DFT results

Compound	Symmetry	System	Method	Remark	Result
otherwise H-terminated 4H-SiC(11-20)	-	band of the C-Si stretch of SiH3 bonded to C (mixed with the motion of the slab's own bonds; one mode per cell) at the reacting site after the step SiH4(g) → SiH3* + H* (at two bonded surface atoms (bare Si and bare C)), 1.1 nm² supercell	DFT-PBEsol	the product may have lower forms	harmonic normal-mode frequency 747 cm-1
clean (2 × 1) Si(001) surface	-	band of the scissor of SiH2 bonded to two Ge (one mode per cell) at the reacting site after the step SiH2(g) → SiH2* (at the two atoms of one dimer (bare Ge and bare Ge)), 2.4 nm² supercell	r2SCAN+rVV10	the product may have lower forms	harmonic normal-mode frequency 882 cm-1; harmonic vibrational frequency upon H-to-D isotopic substitution 643 cm-1
α-alumina	R-3c, no. 167	Ca_Al-H_i pair, charge +1, C1 symmetry, local vibrational mode: the highest of 3, mainly a stretch of O-H	RPBE at r2SCAN's lattice	rough, as the stretch pulls hard on its neighbours	mode frequency (harmonic) 3007 cm-1
Q³ α-cristobalite SiO2(101) surface (4.9 SiOH nm⁻²)	-	band of the O-H stretch of weakly hydrogen-bonded OH bonded to Si (the higher in wavenumber of 2 such; 2 modes per cell) at the reacting site after the step O-H* + HfBr4 → O-HfBr3* + HBr, 1.6 nm² supercell	r2SCAN+rVV10	such values missed their lab check in r2SCAN+rVV10; the product may have lower forms	intensity-weighted average harmonic wavenumber 3769 cm-1; harmonic vibrational frequency upon H-to-D isotopic substitution 2745 cm-1
gaseous HfFCl	-	name: chlorofluorohafnium	ωB97X-D3(BJ)	-	ω_1 (harmonic, 3 modes in ascending order) 65 cm-1; ω_2 (harmonic, 3 modes in ascending order) 383 cm-1; ω_3 (harmonic, 3 modes in ascending order) 646 cm-1
wurtzite gallium nitride	P63mc, no. 186	O_N-H_i pair, charge 0, Cs symmetry, local vibrational mode: the highest of 4	DFT-r2SCAN	-	mode frequency (harmonic) 1801 cm-1; harmonic LVM frequency ω after D-for-H substitution at the defect 1288 cm-1
beta-Si3N4	P63/m	C on Si's site next to Ge on Si's site, charge +1, C1 symmetry, local vibrational mode: the 2nd highest of 2	HSE06 at r2SCAN's lattice	-	mode frequency (harmonic) 1258 cm-1
monoclinic hafnium oxide	-	In_Hf-N_O pair, charge +3, at a 3-fold site of O, C1 symmetry, local vibrational mode: the highest of 2	DFT-r2SCAN	its lab check passed, but had no case like this	mode frequency (harmonic) 1113 cm-1; localised-mode wavenumber in the harmonic approximation for ¹⁵N rather than ¹⁴N on the defect's N site 1091 cm-1; harmonic wavenumber after ¹⁶O → ¹⁸O isotopic substitution of one oxygen atom 1.35 Å from the defect's nitrogen 1096 cm-1